We ran HSE06 ΔSCF on an O atom (bonded to 1 H at 1.01 Å and 2 Ge at 1.89 to 1.98 Å; bonded to the added H; 0.6 Å into the amorphous GeO2 from the interface) at interstitial H (charge +1; 1.0 Å into the amorphous GeO2 from the interface) in a stack of GeO2 on Ge(001) (remark: atoms' shifts narrowly missed their lab check; one small model of the interface) and found that its core-level O 1s binding-energy shift (relative to the mean line inside the amorphous GeO2 without the defect) is 1.60 eV. We ran HSE06 ΔSCF on r2SCAN geometries on an O atom (neighbours Ga at 1.80 Å (which has 4 O), In at 2.09 Å (5 O), In at 2.17 Å (6 O); 2.52 Å from the defect) at an O vacancy holding one H (charge -1; as H on metal; the missing O was bonded to 1 In and 3 Ga; nearest metals Ga at 1.4 Å, Ga at 2.0 Å, Ga at 2.3 Å, In at 3.1 Å and Ga at 3.3 Å) in In-Ga-O in the amorphous phase (In:Ga at. ratio 1:2) (remark: not checked against measurements; a learned potential made the glass; metals trap two of the electrons, and in HSE06 such forms are almost never as stable as charge +1; without the cell's charged background, about 0.2 eV higher per unit of positive charge) and found that its core-level O 1s binding-energy shift (relative to its element's mean in the defect-free film) is -0.99 eV.